First-principles data

Fe7Al2 (space group P-3m1) | r²SCAN-L | DOS near EF (about ±0.2 eV) 0.629 states/eV per atom | spin polarization P close to the Fermi level -23.70 % | max. atomic spin moment ms 2.425 Bohr magnetons
Y₃Cu (space group P4/mmm, no. 123) | MS2 | V/N 26.8 Å³/atom
NaLiBe₂Bi₂ (space group P3̄m1, no. 164) | TASK (remark: doubtful) | electron effective mass 0.17 m_0
CsRb₂Na₃As₂ (space group R3̄m, no. 166) | PBEsol | enthalpy of formation -0.31 eV atom⁻¹
LiInAs (space group P3̄m1, no. 164), same cell size and shape as LiInP | SCAN+rVV10 | computed minimum direct band gap 0.798 eV
Mn3Pb (space group P63/mmc) | PBEsol+SOC | magnetic moment per atom 1.20 Bohr magnetons per atom
Li3Au3H4F2 (space group Cm) | PBEsol | elastic Debye temperature θD 210.6 K
famatinite-type In3GaAs4 (space group I-42m) | TM (remark: doubtful: it includes the strain energy of another functional's geometry) | enthalpy of formation -0.20 eV atom⁻¹
Hf₂SbAsBi₂ (space group P4mm, no. 99) | PET-OMat-S (machine-learned potential) | V/N 25.4 Å³/atom
AlNbO4 (space group Cmmm), +2% biaxial strain in the (100) plane, other dimensions held | DD-r²SCANH | computed minimum direct band gap 3.749 eV
CuHg2BS4 (space group I-4) | HSE12s | electron effective mass 0.17 m_0
ZrFe₃Co₂ (space group Imm2, no. 44) | EAM (force field) | compression modulus 200 GPa